DFT results

Formula	Case	Theory	Transition-state Bader charge of the reacting S atom [e]	Transition-state Bader charge of the reacting H atom [e]
Mo(110) (clean surface)	reaction BuSH → C4H9S* + H* (BuSH = butanethiol), A = 1.12 nm² per cell	r²SCAN+rVV10	-0.35	-0.05